Calculations on the surface of amorphous Al2O3, initially clean, with HCl adsorbed at an areal density of 14.4 nm⁻² (1.11 nm² cell) with r2SCAN+rVV10 (remark: a rebuilt layer, which a real surface needn't reach; from a provisional projection; one patch of a glass that a learned potential made) yield a mean ICOHP of the intact back bonds to O before the modification (lifted surface Al bonded to 3 Cl of the added atoms) of -6.54 eV and a mean ICOHP of the intact back bonds to O after the modification (lifted surface Al bonded to 3 Cl of the added atoms) of -4.99 eV.

With r2SCAN+rVV10, we obtain for aminated monoclinic HfO2(001), with 3.8 bridging NH2 and 3.8 bridging OH per nm², after replacing 2.8 NH2 per nm² by Br (1.05 nm² cell) (remark: from a provisional projection; the starting surface has a lower form) a mean ICOHP of the intact back bonds to O before the modification (surface Hf bonded to 1 Br of the added atoms) of -5.11 eV and a mean ICOHP of the intact back bonds to O after the modification (surface Hf bonded to 1 Br of the added atoms) of -5.00 eV.